First-principles data

When a (001)-oriented surface of orthorhombic TiO2 (titanium(IV) oxide) (space group Pnma) (18.0 Å film) is calculated with PBEsol, the surface energy σ is 0.79 J m-2. Experiment gives TiO2 (rutile, P42/mnm) a mean surface energy of 2.2 J/m² (surface enthalpy).